Simulation summary

| compound | space group | theory | result |
|---|---|---|---|
| CsTlCaCl6 | P312 | r²SCAN+rVV10 | valence-band hole effective mass within the ab plane 9.2 m_e; m_h* along c 16 m_e |
| MoCl₅ | #2 | r²SCAN+U+rVV10 | effective hole mass 10° away from the [110] direction 2.5 m_e; hole mass 7° off the ab-plane normal 3.3 m_e; effective hole mass 4° away from the [11̄0] direction 11 m_e |
| C₁₀H₁₆CaCuO₁₀ | #2 | r²SCAN+rVV10 | valence-band hole effective mass at an angle of 15° to c 46 m_e |
| Th₂AmO₆ | #164 | r2SCAN | valence-band hole effective mass within the ab plane 2.4 m_e |